Crystal, Space group, Case, Theory, Remark, Result
unsupported (010) nanosheet comprising 6 cationic layers of orthorhombic Pca21-HfO2, -, "polar axis ∥ c, biaxial strain ε = -3%, uncapped", PBEsol on r2SCAN+rVV10 geometries, not checked against measurements; it may have no barrier to the lower form; only metastable, "surface energy per unit area (mean of both faces, relative to the equally strained crystal) 1.99 J/m^2; total energy referenced to the zero-strain bulk monoclinic phase (space group P21/c) 652.6 meV per cation; magnitude of the vacuum potential step across the slab 0.00 eV"
Ga3AlP4, P-43m, "Na on Ga's site, an ordered alloy", r²SCAN, -, "Q_Bader(Na), q = +1 0.79 e; Q_Bader(Na), q = 0 0.79 e; Q_Bader(Na), q = -2 0.78 e"
pristine Rh(111), -, "C atom (in C5H7O2; bonded to O and 2 C, and to Rh of the surface; one of 2 alike) of the adsorbed product of the step Cu(acac)2 → Cu(acac)* + acac*, θ = 1.01 nm⁻²", RPBE ΔSCF on r2SCAN+rVV10 geometries, not checked against measurements; the product may have lower forms, XPS chemical shift of C 1s vs. C bonded to 4 H in CH4(g) (adsorbate-free surface work function added) -0.87 eV
gaseous ScClI2, -, -, ωB97X-D3(BJ), -, μ 0.21 D
wurtzite aluminum nitride, -, "calcium replacing aluminum (CaAl), charge +1, spin 1, about Cs symmetry, nucleus: Al with 4 N at 1.85 to 1.91 Å, 1.91 Å from the atom with the most spin, mean of 2 alike", r2SCAN on HSE06 geometries, -, aluminum-27 nuclear quadrupole coupling eQV_zz/h 5.71 MHz; Voronoi spin population of the atom -0.006 electrons
HZO, Pc, "scandium–scandium defect pair (ScHf–ScHf), ferroelectric orthorhombic phase with alternating (001) planes of Hf and Zr, q = 0", r²SCAN, -, q_Bader(O) for one atom 2.9 Å from the defect center -1.32 e; q_Bader(O) averaged over 2 atoms 3.0 Å from the defect center -1.34 e; q_Bader(O) for one atom 3.1 Å from the defect center -1.32 e; q_Bader(Zr) for one atom 3.2 Å from the defect center 2.67 e; q_Bader(O) for one atom 3.7 Å from the defect center -1.33 e; q_Bader(O) for one atom 3.8 Å from the defect center -1.33 e
alpha-aluminum oxide, R-3c, "gold replacing aluminum (AuAl), charge 0, spin 1, about C3 symmetry, nucleus: O with 4 Al at 1.83 to 2.00 Å, 4.21 Å from the atom with the most spin, mean of 3 alike", HSE, -, ¹⁷O A-tensor eigenvalue of smallest magnitude -1.80 MHz; ¹⁷O principal hyperfine coupling constant (middle by magnitude) -1.89 MHz; principal component of A(¹⁷O) with the largest absolute value -4.44 MHz; A_iso^core(¹⁷O) 0.60 MHz
(2×1)-reconstructed Si(100) surface with each dimer atom capped by a single H, -, "band of the antisymmetric deformation of CH3 bonded to C (mixed with the antisymmetric deformation of CH3 bonded to O; 4 modes per cell) at the reacting site after the step Si-H* + Hf(MeCp)2Me(OMe) → Si-Hf(MeCp)2(OMe)* + CH4, 1.2 nm² supercell", r2SCAN+rVV10, not checked against measurements; the product may have lower forms, out-of-plane IR intensity per cell 12 km/mol
BPSG oxide with atomic ratios B/Si = 3/14 and P/Si = 2/14 (simulation cell Si28B6P4O75), -, "reaction Si-O + HCl → Si-Cl + H-O of one molecule with one Si-O bond, at a typical Si–O–Si linkage of 150°, breaking bond 1.61 Å, target Si bonded to 4 O, leaving O to 2 Si", transition-state theory on r2SCAN+rVV10, not checked against measurements; the glass is a bond-switching model; no tunnelling or back reaction, "base-10 logarithm of the ZPE-inclusive rate prefactor in s⁻¹ at 25 °C 10.8; log10 rate coefficient (s⁻¹, molecule already at the bond, 400 °C) -3.5; log10 of the number of reactions per bond per second at 400 °C when equilibrated with the gas at 1 bar -7.5; base-10 logarithm of the ZPE-inclusive rate prefactor in s⁻¹ at 400 °C 11.1; log10 rate coefficient (s⁻¹, molecule already at the bond, 900 °C) 2.8; log10 of the number of reactions per bond per second at 900 °C when equilibrated with the gas at 1 bar -2.2"
B3-type AlN with cation-site occupancies of 25% Be and 25% Si, -, "fully relaxed Al24Be12Si12N48 supercell, one special quasi-random structure", DFT-LDA, not checked against measurements, unit-cell parameter a 4.197 Å
α-quartz SiO2, P3221, "Hf on Si's site next to N on O's site, charge +2, spin 1/2, about C1 symmetry, nucleus: O with 1 Si at 1.63 Å and 1 Hf at 1.91 Å, 2.74 Å from the atom with the most spin", r2SCAN on HSE06 geometries, -, ¹⁷O quadrupole coupling constant -2.85 MHz; Voronoi spin population of the atom 0.024 electrons
reaction SiH2I2* → SiHI2* + H* on Si-terminated PtSi(011) (axes b < a < c) precovered with 3.8 CH3 per nm², -, 1.58 nm² surface supercell, RPBE//rev-vdW-DF2, any barrier to entering the layer is left out, transition-state energy referenced to the vapor-phase reactant 0.37 eV
O vacancy in amorphous In–Ga–Sn–O with a cation ratio In:Ga:Sn of 1:1:1, -, avg. over sites, r²SCAN, "a learned potential made the glass; not checked against measurements; the RPA puts such levels lower in energy; some of its traps are shallow in r2SCAN, and may ionise in a larger cell", "E_CBM - E(2+/0) -0.55 eV; energy of the conduction band minimum relative to the (+2/0) transition level, after any downhill hop at each charge -0.55 eV; +2/0 transition level below the conduction band, with both charges kept at one site -0.40 eV"
"tetragonal (P42/nmc) Hf0.5Zr0.5O2 with La on 6.25% of the cation sites, compensating vacancies on 1.56% of the O sites and uncompensated vacancies on 1.56% of the O sites", -, "stress-free, one quasi-random Hf15Zr15La2O62 cell", r²SCAN, "the same calculation in r2SCAN+rVV10 missed its lab check; the tetragonal cell is distorted, and is tetragonal only on average", E − E_Pca2_1 14.1 meV per formula unit
carbon, Fd-3m, "niobium on a lattice site (NbC), spin magnetic moments of 1 and 2 μB in charge states 0 and -1, respectively", DD-r2SCAN, -, E(0/−) - E_VBM 3.75 eV; E_CBM - E(0/−) 1.84 eV
"substitutional C on the Si site near the interface of SiO2 on the polar faces of 4H-SiC, model 3", -, "1.6 Å deep in 4H-SiC from interface 2, SiO2 on the (000-1) C face, 4-fold C-coordinated site", HSE, one site in one model, "total spin moment in charge state 0 0.00 Bohr magnetons; shortest interatomic distance from the C atom to a bonded neighbor, C, charge state 0 1.565 Å; IAO charge of the C atom, charge state 0 0.03 e"